Simulation summary

Compound, Space group, System, Functional, Result
Na₂PtS₂, "Immm, #71", +1.6% strain applied along the [010] axis, optPBE-vdW, hole conductivity effective mass (directional harmonic mean) 1.233 m_0; ΔE vs. the undeformed cell 0.998 meV/atom; tension-positive uniaxial stress 1.138 GPa
BrClIY, "P1̄, #2", "+1% [010] uniaxial strain, lateral dimensions fixed", rVV10, electron band mass 1.23 m_0
Cu₂S₅Sr₂U, "C2/m, #12", +3% strain applied along the [001] axis, HISS, magnetic moment per atom 0.20 μ_B/atom
Al₃CoRh₂, "P4/mmm, #123", -, LDA (VWN), calculated VBM–CBM gap 0.00 eV